{"formula": "M-type LuTaO4", "xc": "r²SCAN", "elastic constant C44 [GPa]": 63.8, "elastic constant C55 [GPa]": 108, "elastic constant C66 [GPa]": 68.4, "elastic constant C15 [GPa]": 6.0, "elastic constant C25 [GPa]": -9.5, "elastic constant C35 [GPa]": -23.4}
{"formula": "Br3 Cs1 Cu1", "sg": "C222_1", "xc": "r²SCAN+rVV10", "elastic constant C11 [GPa]": 33.1, "elastic constant C12 [GPa]": 11.1, "elastic constant C13 [GPa]": 7.6, "elastic constant C22 [GPa]": 37.5, "elastic constant C23 [GPa]": 8.9, "elastic constant C33 [GPa]": 36.3}
{"formula": "Ba3 Bi4 Sc2", "sg": "C2/m", "xc": "r²SCAN+rVV10", "elastic constant C11 [GPa]": 48.5, "elastic constant C12 [GPa]": 18.6, "elastic constant C13 [GPa]": 14.9, "elastic constant C22 [GPa]": 54.7, "elastic constant C23 [GPa]": 22.8, "elastic constant C33 [GPa]": 44.6}
{"formula": "Sr3In2Ga2", "sg": "C2/m", "xc": "r²SCAN", "elastic constant C11 [GPa]": 72.0, "elastic constant C12 [GPa]": 17.3, "elastic constant C13 [GPa]": 21.7, "elastic constant C22 [GPa]": 67.0, "elastic constant C23 [GPa]": 17.5, "elastic constant C33 [GPa]": 74.9}